DFT results

We ran r2SCAN meta-GGA on SrCuPtSn2 (space group I-4m2) and found that its ρλ figure of merit for c-axis transport is 14.66 10⁻¹⁶ Ω m².
We ran DFT (PBEsol) on SrMgCu2 (space group R3m) (on the lattice of SrMgZn2) and found that its ρλ figure of merit for c-axis transport is 22.19 10⁻¹⁶ Ω m².
When BaPdInAl₂ (space group I4mm, tetragonal) is calculated with r2SCAN meta-GGA, the ρλ figure of merit for c-axis transport is 19.78 10⁻¹⁶ Ω m².
When LaRu₂Si₂N (space group I4/mmm, tetragonal) is calculated with r2SCAN meta-GGA, the ρλ figure of merit for c-axis transport is 40.31 10⁻¹⁶ Ω m².
When Al2AuZn3 (space group R-3m) (on the lattice of Mg2AuZn3) is calculated with DFT (PBEsol), the ρλ figure of merit for c-axis transport is 6.203 10⁻¹⁶ Ω m².
When CaCd₂GeSi (space group I4mm, tetragonal) is calculated with r2SCAN meta-GGA, the ρλ figure of merit for c-axis transport is 11.79 10⁻¹⁶ Ω m².
We ran DFT (PBEsol) on Ba₂Cd₃Ag (space group R3̄m, rhombohedral) (on the lattice of Ba2Mg3Ag) and found that its ρλ figure of merit for c-axis transport is 15.71 10⁻¹⁶ Ω m².
When Au₄CuSi (space group P4/mmm, tetragonal) is calculated with r2SCAN meta-GGA, the ρλ figure of merit for c-axis transport is 10.29 10⁻¹⁶ Ω m².
We ran r2SCAN meta-GGA on BaIn₅ (space group P6/mmm, hexagonal) and found that its ρλ figure of merit for c-axis transport is 29.05 10⁻¹⁶ Ω m².
We ran r2SCAN meta-GGA on Ru₂Pt (space group P6₃/mmc, hexagonal) and found that its ρλ figure of merit for c-axis transport is 5.535 10⁻¹⁶ Ω m².
We ran DFT (PBEsol) on Zn5Si (space group P-62m) and found that its ρλ figure of merit for c-axis transport is 6.416 10⁻¹⁶ Ω m².
We ran r2SCAN meta-GGA on ZnTi₅ (space group P6̄m2, hexagonal) (remark: doubtful) and found that its ρλ figure of merit for c-axis transport is 45.26 10⁻¹⁶ Ω m².
When Ti3WZn2 (space group P4/mmm) (on the lattice of Ti3WAl2) is calculated with DFT (PBEsol), the ρλ figure of merit for c-axis transport is 29.07 10⁻¹⁶ Ω m².
When PtNi2Al3 (space group P4/mmm) is calculated with r2SCAN meta-GGA, the ρλ figure of merit for c-axis transport is 10.06 10⁻¹⁶ Ω m².
When LaGaGe (space group P6/mmm, hexagonal) is calculated with r2SCAN meta-GGA, the ρλ figure of merit for c-axis transport is 34.95 10⁻¹⁶ Ω m².
When Ca₂Pt₃Zn (space group R3̄m, rhombohedral) is calculated with r2SCAN meta-GGA, the ρλ figure of merit for c-axis transport is 16.55 10⁻¹⁶ Ω m².
When hexagonal close-packed rhodium is calculated with r²SCAN+rVV10, the ρλ figure of merit for c-axis transport is 2.677 10⁻¹⁶ Ω m².
When Ti3Ru2Cu (space group P4/mmm) is calculated with r2SCAN meta-GGA, the ρλ figure of merit for c-axis transport is 16.75 10⁻¹⁶ Ω m².
We ran DFT (PBEsol) on ZnNi₂Si₂ (space group I4/mmm, tetragonal) and found that its ρλ figure of merit for c-axis transport is 7.789 10⁻¹⁶ Ω m².
We ran r2SCAN meta-GGA on LaYSeTe (space group R3m, rhombohedral) (remark: doubtful) and found that its ρλ figure of merit for c-axis transport is 84.56 10⁻¹⁶ Ω m².
We ran DFT (PBEsol) on Rh₂NiAl₃ (space group P4/mmm, tetragonal) and found that its ρλ figure of merit for c-axis transport is 10.44 10⁻¹⁶ Ω m².
When rock salt hafnium nitride (space group Fm3̄m, cubic) (+1.6% uniaxial strain along [111]) is calculated with r2SCAN meta-GGA, the ρλ figure of merit for c-axis transport is 6.580 10⁻¹⁶ Ω m², the strain energy is 2.871 meV atom⁻¹ and the stress along the uniaxial loading direction (positive for tension) is 4.963 GPa.
When AlLaSn (space group P6₃/mmc, hexagonal) is calculated with DFT (PBEsol), the ρλ figure of merit for c-axis transport is 71.83 10⁻¹⁶ Ω m², the Poisson's ratio from the Hill-averaged bulk and shear moduli is 0.243, the polycrystalline longitudinal elastic wave velocity v_l is 4.452 km s⁻¹, the transverse elastic wave velocity in the polycrystal is 2.594 km s⁻¹ and the elastic Debye temperature θ_D is 290.0 K.
When LaZrAg₂Sb₂ (space group P3̄m1, trigonal) is calculated with r2SCAN meta-GGA, the ρλ figure of merit for c-axis transport is 15.12 10⁻¹⁶ Ω m².